At the r²SCAN shifted to the HSE06 gap level, K4UPu3O12 (#71) shows a refractive index at 589 nm (along a) of 2.52, a refractive index at 589 nm (along b) of 2.52 and a refractive index at 589 nm (along c) of 2.59.
At the r²SCAN shifted to the HSE06 gap level, Ra3NpO6 (#12) shows a refractive index at 589 nm (along b) of 2.00, a refractive index at 589 nm (at 10° from a) of 2.01 and a refractive index at 589 nm (at 44° from c) of 2.02.
At the r²SCAN shifted to the HSE06 gap level, CuZnAuF6 (C2/c) shows a refractive index at 589 nm (at 23° from a) of 1.67, a refractive index at 589 nm (at 28° from c) of 1.89 and a refractive index at 589 nm (along b) of 1.92.
At the r²SCAN+rVV10 shifted to the HSE06 gap level, Sr3Si2P4 (#15) shows a refractive index at 589 nm (nearly perpendicular to the bc plane) of 3.22, a refractive index at 589 nm (at 5° from c) of 3.22 and a refractive index at 589 nm (along b) of 3.57.
At the r²SCAN+rVV10 shifted to the HSE06 gap level, C16H13BrN2O4S (#2) shows a refractive index at 589 nm (at 38° from a) of 1.57, a refractive index at 589 nm (at 47° from c) of 2.08 and a refractive index at 589 nm (at 43° from c) of 2.29.
According to r²SCAN+U shifted to the HSE06 gap, Mn4(PO4)3 (Cc) has a refractive index at 589 nm (at 11° from a) of 1.65, a refractive index at 589 nm (at 14° from c) of 1.96 and a refractive index at 589 nm (along b) of 2.68.
According to r²SCAN+rVV10 shifted to the HSE06 gap, LiAg2UCl8 (#10) has a refractive index at 589 nm (at 46° from a) of 2.42, a refractive index at 589 nm (at 42° from c) of 2.47 and a refractive index at 589 nm (along b) of 2.50.
According to r²SCAN+rVV10 shifted to the HSE06 gap, K2PtTe2 (#71) has a refractive index at 589 nm (along a) of 3.64, a refractive index at 589 nm (along b) of 2.18 and a refractive index at 589 nm (along c) of 2.96.
According to r²SCAN+U shifted to the HSE06 gap, Ag2NiGaF8 (#10) has a refractive index at 589 nm (along b) of 1.29, a refractive index at 589 nm (at 39° from a) of 1.54 and a refractive index at 589 nm (at 43° from c) of 2.17.
According to r²SCAN shifted to the HSE06 gap, Rb3NiO2 (P41212) has a refractive index at 589 nm (across c) of 1.86 and a refractive index at 589 nm (along c) of 1.79.
At the r²SCAN+rVV10 shifted to the HSE06 gap level, CsBiSnTe3 (#11) shows a refractive index at 589 nm (along b) of 3.61, a refractive index at 589 nm (at 31° from a) of 3.48 and a refractive index at 589 nm (at 53° from c) of 4.17.
At the r²SCAN shifted to the HSE06 gap level, Na2H4Te2O7 (P-1) shows a refractive index at 589 nm (at 33° from b) of 1.69, a refractive index at 589 nm (at 31° from a) of 1.78 and a refractive index at 589 nm (at 26° from c) of 1.88.
At the r²SCAN+rVV10 shifted to the HSE06 gap level, C6H20CuN10 (P-1) shows a refractive index at 589 nm (at 50° from b) of 1.57, a refractive index at 589 nm (at 39° from c) of 1.62 and a refractive index at 589 nm (at 12° from a) of 1.94.
According to r²SCAN+rVV10 shifted to the HSE06 gap, C12H13F3N2O5 (#1) has a refractive index at 589 nm (at 45° from a) of 1.55, a refractive index at 589 nm (at 31° from b) of 1.91 and a refractive index at 589 nm (nearly perpendicular to the ab plane) of 2.08.
According to r²SCAN+rVV10 shifted to the HSE06 gap, C12H16Br2O2 (P-1) has a refractive index at 589 nm (at 36° from a) of 1.58, a refractive index at 589 nm (at 47° from b) of 1.81 and a refractive index at 589 nm (at 30° from c) of 1.90.
At the r²SCAN shifted to the HSE06 gap level, RbNa6BiO6 (R-3m) shows a refractive index at 589 nm (across c) of 1.87 and a refractive index at 589 nm (along c) of 1.88.
At the r²SCAN shifted to the HSE06 gap level, Li4Ba3P4 (#71) shows a refractive index at 589 nm (along a) of 3.02, a refractive index at 589 nm (along b) of 3.22 and a refractive index at 589 nm (along c) of 3.05.
At the r²SCAN shifted to the HSE06 gap level, BaYF5 (#11) shows a refractive index at 589 nm (along b) of 1.51, a refractive index at 589 nm (at 5° from a) of 1.51 and a refractive index at 589 nm (nearly perpendicular to the ab plane) of 1.53.
At the r²SCAN+rVV10 shifted to the HSE06 gap level, C7H4N2O2Se (#4) shows a refractive index at 589 nm (nearly perpendicular to the bc plane) of 1.74, a refractive index at 589 nm (along b) of 2.20 and a refractive index at 589 nm (at 6° from c) of 2.25.
At the r²SCAN+U shifted to the HSE06 gap level, NaAlVCl6 (#163) shows a refractive index at 589 nm (across c) of 1.78 and a refractive index at 589 nm (along c) of 1.74.
According to r²SCAN shifted to the HSE06 gap, LiGd(CO3)2 (#15) has a refractive index at 589 nm (at 8° from c) of 1.60, a refractive index at 589 nm (along b) of 1.72 and a refractive index at 589 nm (nearly perpendicular to the bc plane) of 1.74.
At the r²SCAN+U shifted to the HSE06 gap level, NiTi(PO4)2 (#11) shows a refractive index at 589 nm (at 33° from a) of 1.87, a refractive index at 589 nm (at 6° from b) of 1.87 and a refractive index at 589 nm (at 34° from c) of 1.96.
At the r²SCAN+rVV10 shifted to the HSE06 gap level, C12H8P8 (P-1) shows a refractive index at 589 nm (at 35° from c) of 2.26, a refractive index at 589 nm (at 40° from b) of 2.38 and a refractive index at 589 nm (at 53° from a) of 2.49.
At the r²SCAN shifted to the HSE06 gap level, Zn3TeO6 (P21/c) shows a refractive index at 589 nm (nearly perpendicular to the ab plane) of 2.03, a refractive index at 589 nm (at 7° from a) of 2.04 and a refractive index at 589 nm (along b) of 2.04.